DFT results

Formula	Case	Functional	ZPVE correction to ΔE‡ referenced to the adsorbed reactants [eV]	Change in zero-point energy from the separated reactants to the transition state [eV]	ΔE_ZPE for reactant adsorption before reaction [eV]	Change in zero-point energy from isolated reactants to isolated products [eV]
(101)-oriented alpha-cristobalite SiO2 with a silanol number of 4.9 OH/nm2 (all single silanols)	reaction Ge-O-H* + InMe3 → Ge-O-InMe2* + CH4 (next cycle's ligand exchange; following O-H* + GeCl4 → O-GeCl3* + HCl and then O-GeCl3* + H2O → O-GeCl2(OH)* + HCl and then O-GeCl2(OH)* + H2O → O-GeCl(OH)2* + HCl and then O-GeCl(OH)2* + H2O → O-Ge(OH)3* + HCl; the grafted Ge is bonded to one O of the surface), 1.63 nm² surface cell	r²SCAN+rVV10	-0.10	-0.06	0.05	0.05